Simulation summary

compound & symmetry & system & method & remark & number of gallium vacancies remaining & number of phosphorus vacancies remaining & number of displaced atoms remaining (interstitial, off-site or antisite) & number of atoms that replaced another atom of the same element & final PKA displacement [Å] \\
\hline
GaP & F$\bar{4}$3m & recoiling Ga atom, PKA coordinated by 4 P, 144-atom supercell, 0 K, recoil direction [-1 0.15 0.55], 46° from the direction to a bonded neighbor, impact parameter 1.1 Å with the P atom 4.4 Å ahead, single trajectory, PKA energy 27.1 eV & r2SCAN molecular dynamics & may depend on the cell's size, as an interstitial ended nearer an image of its vacancy & 1 & 0.00 & 1 & 1 & 6.5 \\